Calculated properties

orthorhombic Ge₂SiSn (Pmn2₁), neutral antisite germanium on the silicon sublattice, 32-atom supercell; GGA-PBEsol; mean density of states in a window of roughly ±0.4 eV centred on E_F: 0.058 states/eV per atom
rhombohedral C₂Ge₃Sn₃ (R3m); r²SCAN; mean density of states in a window of roughly ±0.4 eV centred on E_F: 0.423 states/eV per atom
hexagonal MoNiP (P6̄2m), neutral missing molybdenum atom, 27-atom supercell; GGA-PBEsol; mean density of states in a window of roughly ±0.4 eV centred on E_F: 0.602 states/eV per atom
cubic Nb (Im3̄m), neutral vacancy, 32-atom supercell; rSCAN (remark: doubtful); mean density of states in a window of roughly ±0.4 eV centred on E_F: 1.217 states/eV per atom
rhombohedral CoNiSi₄ (R3̄m), neutral antisite nickel on the cobalt sublattice, 24-atom supercell; SCAN; mean density of states in a window of roughly ±0.4 eV centred on E_F: 0.166 states/eV per atom
Zr3TaC4 (R-3m); GGA-PBEsol; mean density of states in a window of roughly ±0.4 eV centred on E_F: 0.235 states/eV per atom
monoclinic Ge₂Ni₃PtSi₂ (Pm), nickel-site copper (site 6 of 6), 8.33% Cu doping; GGA-PBEsol; mean density of states in a window of roughly ±0.4 eV centred on E_F: 0.317 states/eV per atom
tetragonal InLiO (P4/mmm), lithium-site magnesium, -1.5% biaxial strain in the (001) plane (indexed on the ordered cell), 12.5% Mg doping; DFT-LDA; mean density of states in a window of roughly ±0.4 eV centred on E_F: 0.131 states/eV per atom